Calculated properties

[RPBE//rev-vdW-DF2] HCOOH* → HCOO* + H* step on ruthenium(10-15) carrying 2.4 preadsorbed N,N'-dimethylacetamidinate (Me-amd) ligands per nm², 1.69 nm² cell, Me-amd: N,N'-dimethylacetamidinate (remark: the reactant is unbound in this method, so this means little): activation barrier from the adsorbed reactant = 0.29 eV
[r2SCAN+rVV10//rev-vdW-DF2] SiHI2* → SiHI* + I* on Co/Si-terminated CoSi2(110) (remark: the same calculation in rev-vdW-DF2 missed its lab check): activation barrier from the adsorbed reactant = 0.03 eV
[r2SCAN+rVV10//rev-vdW-DF2] surface step Rh(acac)(CO)2* → Rh(acac)(CO)* + CO* on Al-precovered Rh(111) (11.4 Al/nm²), 1.57 nm² cell, acac: acetylacetonate (remark: the same calculation in rev-vdW-DF2 missed its lab check on clean surfaces' barriers; the surface itself rearranges; a bond is so stretched that an adsorbate may be little more than its pieces; it may split as it lands; the layer has a lower arrangement that the search missed; the search may have missed a lower arrangement of the layer; the slab's lower magnetic state isn't used): activation barrier from the adsorbed reactant = 0.62 eV
[rev-vdW-DF2] the reaction O2* → 2 O* on Al/Cu-terminated η2-CuAl(001) (axes b < c < a) (remark: this method missed its lab check; the saddle has no imaginary mode on a rigid slab; it probably has a faster way to split; the saddle is mainly another motion than the bond's breaking): activation barrier from the adsorbed reactant = 0.03 eV, energy of the transition state relative to the gas-phase reactant = -3.44 eV
[optB88-vdW//rev-vdW-DF2] reaction MoCp(CO)(NO)* → Mo(CO)(NO)* + (Cp)* on Mo(111) (remark: the same calculation in rev-vdW-DF2 missed its lab check; DFT didn't follow the whole path): activation barrier from the adsorbed reactant = 1.22 eV
[RPBE//rev-vdW-DF2] H-elimination step cyclo[C(CH3)CH2CH2CH2CH2]* → cyclo[C(CH3)CH2CH2CH2CH]* + H* on a HfN(100) slab with Hf/N termination: activation barrier from the adsorbed reactant = 1.18 eV
[rev-vdW-DF2] reaction Ti(N(CH3)2)2Cl2* → Ti(N(CH3)2)Cl2* + N(CH3)2* on Si-terminated C54-TiSi2(111) precovered with 3.7 N(CH3)2 per nm², slab cell with a surface area of 1.36 nm² (remark: this method missed its lab check on clean surfaces' barriers; the barrier may be too high, as the path starts above the reactants' lowest state; the layer rearranges into a higher form than its reference, and a lower one may exist): activation barrier from the adsorbed reactant = 2.48 eV, energy of the transition state relative to the gas-phase reactant = 2.00 eV
[RPBE//rev-vdW-DF2] reaction TiCpCl3* → TiCpCl2* + Cl* on Al-terminated γ-TiAl(110) precovered with 3.7 CH3CH(CH2)CH3 per nm², slab cell with a surface area of 1.37 nm² (remark: the surface itself rearranges; the barrier may be too high, as the path starts above the reactants' lowest state; the layer rearranges into a higher form than its reference, and a lower one may exist; may include a further rebuilding of the surface; the reactant is unbound in this method, so this means little): activation barrier from the adsorbed reactant = 1.89 eV
[RPBE//rev-vdW-DF2] the reaction Si3H8* → SiH3SiH2SiH2* + H* on Si-terminated tetragonal WSi2(112) precovered with 8.0 Cl per nm², 1.24 nm² cell (remark: the surface itself rearranges; the layer rearranges into a lower form than its reference; the layer has a lower arrangement that the search missed; counts from the reactant's rearranged layer; the top may be too high, as its layer is in a higher form than the reactant's; may include a further rebuilding of the surface; the reactant is unbound in this method, so this means little): activation barrier from the adsorbed reactant = 1.51 eV
[optB88-vdW//rev-vdW-DF2] H2* → 2 H* on Al-terminated Al3Ti(110) at 11.4 Cl nm⁻² precoverage, slab cell with a surface area of 1.4 nm² (remark: the same calculation in rev-vdW-DF2 missed its lab check on clean surfaces' barriers; the surface itself rearranges; an adsorbed state may be short-lived; the layer has a lower arrangement that the search missed; the barrier may be far too high, as the path may not begin at the reactant's lowest pose; may include a further rebuilding of the surface; a lower path may have been missed; DFT didn't follow the whole path): activation barrier from the adsorbed reactant = 0.87 eV
[rev-vdW-DF2] reaction Zr(CH3O)* → Zr* + CH3O* on Si-terminated ZrSi2(021) (axes c < a < b) (remark: this method missed its lab check; a much lower path may exist): activation barrier from the adsorbed reactant = 1.70 eV
[rev-vdW-DF2] the reaction Co(CH2CHCH2)(CO)3* → Co(CH2CHCH)(CO)3* + H* on Co/Si-terminated CoSi(100) precovered with 3.8 CO per nm², 1.56 nm² cell (remark: this method missed its lab check on clean surfaces' barriers): activation barrier from the adsorbed reactant = 1.11 eV, reverse activation barrier from the separately adsorbed products = 1.25 eV, energy of the transition state relative to the gas-phase reactant = -1.09 eV